According to MACE-MPA-0 (machine-learned potential), CdZnSSe (P63mc) has a cell volume per atom of 25.0 Å³ per atom. According to PET-OMat-S (machine-learned potential), orthorhombic FeNi5 (Cmmm, no. 65) has a modulus of rigidity (Hill average) of 97.44 GPa, a Young's modulus E in the Hill approximation of 248.6 GPa, a VRH Poisson's ratio of 0.276, an aggregate compressional wave velocity V_P of 5.959 km/s, a speed of sound (shear waves, polycrystal) of 3.316 km/s and an elastic Debye temperature θ_D of 495.7 K. According to PBEsol, monoclinic Al6BiGa2P6Sb (Cm, no. 8) (external pressure of 1.5 GPa) (remark: doubtful: the average over energy may be far from the value at the Fermi level itself, and can even change the other way) has a D(E) averaged from about 0.4 eV below to about 0.4 eV above E_F of 0.123 states/eV per atom. At the r²SCAN level, orthorhombic Ag2Cs2Se4Zr (C222, no. 21) (remark: doubtful) shows an electron effective mass of 0.62 m₀. At the r2SCAN-L level, orthorhombic Co10TaTi (Pmmm, no. 47) (remark: doubtful) shows a D(E) averaged from about 0.4 eV below to about 0.4 eV above E_F of 0.917 states/eV per atom, a spin polarization near the Fermi level of -52.06 % and a highest spin moment of any atom of 1.595 μB. At the optB86b-vdW level, triclinic C7H6ClNO2 (P-1, no. 2) (external pressure of 6 GPa) shows a computed band-gap energy of 3.17 eV. According to BEEF-vdW, monoclinic Co2Fe2Ni5 (C2/m, no. 12) has a D(E) averaged from about 0.2 eV below to about 0.2 eV above E_F of 0.975 states/eV per atom, a spin polarization near the Fermi level of -69.58 % and a highest spin moment of any atom of 2.654 μB. At the PBEsol level, V4N3 (I4/mmm) shows a cell volume per atom of 9.3 Å³ per atom. According to HSE06, monoclinic Rb2Se5Si2 (C2/c, no. 15) ((001) plane strained biaxially by -3.6%, remaining dimensions unchanged) has a computed lowest direct bandgap of 3.590 eV. At the PBEsol level, monoclinic BiPPt16 (C2/m, no. 12) shows a bulk modulus B_0 of 230 GPa. At the r2SCAN+D4 level, monoclinic C14H8S6 (P2_1/c, no. 14) shows a directionally averaged hole effective mass (harmonic mean) of 2.177 m₀. At the MS-B86bl level, trigonal C8HfSi3W4 (P3m1, no. 156) shows a cell volume per atom of 12.3 Å³ per atom.